Calculations on a (100)-oriented surface of In<sub>3</sub>As<sub>2</sub>Sb (space group Imm2) (d<sub>slab</sub> = 8.9 Å) with DFT (PBE) yield an E<sub>vac</sub> − E<sub>CBM</sub> of 4.04 eV.